Simulation summary

- HgZn2Te3 in Imm2, orthorhombic: hybrid DFT (HSE06) calculated band-gap energy 1.33 eV
- Ca2NiPtN in P4/mmm, tetragonal: mBEEF density of states within about 0.2 eV of the Fermi energy 0.386 states/eV per atom
- CuIn2 in Fm-3m, cubic: PET-OMAD-S (machine-learned potential) Voigt–Reuss–Hill shear modulus 26.35 GPa, polycrystalline Young's modulus (Hill) 69.84 GPa, second-order elastic constant C11 103.9 GPa, second-order elastic constant C12 48.03 GPa, second-order elastic constant C44 25.32 GPa, highest phonon frequency at q = 0 for the cell used in the calculation 176.4 1/cm
- Ni2PtAu9 in C2/m, monoclinic: PET-OMat-S (machine-learned potential) aggregate shear-wave velocity VS 1.069 km/s, Debye temperature ΘD from the average sound velocity 141.8 K
- BaSeSO6 in R3, rhombohedral, -0.8% equibiaxial strain in (0001): HSE12s calculated band-gap energy 5.79 eV
- ScZn2SbS6 in R3, rhombohedral: AM05 hole effective mass (harmonic mean over directions) 0.825 m0
- Y2ScAlO6 in C2/m: DFT (r2SCAN) (remark: doubtful: the cell and its end members may not have kept one structure) YScO3–YAlO3 mixing energy (Imma endmembers as reference) 16.66 meV per atom
- Ru5Ni in P-6m2, hexagonal: DFT (r2SCAN) c-axis resistivity scaling figure of merit (ρ0λ) 6.962 10⁻¹⁶ Ω m²
- LaCu4In in F-43m, cubic, (001)-plane biaxial strain: +2%, cell clamped out of plane: DFT (PBEsol) total energy per atom referenced to zero strain 8.863 meV per atom, average in-plane stress (σxx + σyy)/2 (tensile > 0) 4.159 GPa
- Ge3Sc2SeTe5 in R3m, rhombohedral: hybrid DFT (HSE06) density of states within about 0.4 eV of the Fermi energy 0.146 states/eV per atom
- InAl3P4 in Pmm2, orthorhombic: SevenNet-l3i5 (machine-learned potential) mean atomic volume 22.1 Å³ per atom
- GaAl2P3 in P3m1, trigonal, at 1.5 gigapascals: PET-MAD-S 1.6 (machine-learned potential) mean atomic volume 20.1 Å³ per atom
- Ca2VI6 in P-31m: r2SCAN+D3(BJ)-ATM enthalpy of formation -1.75 eV atom⁻¹
- Hg2Zn3S3Te2 in R3m: DFT (PBEsol) lowest zone-center optical phonon frequency (negative if imaginary) 16.07 1/cm
- AuNiSb in F-43m, cubic: MACE-MPA-0 (machine-learned potential) mean atomic volume 18.9 Å³ per atom
- Sc3PdAg2 in P4/mmm, tetragonal: DFT (PBEsol) (remark: without LO-TO splitting) highest Γ-point phonon frequency 233 1/cm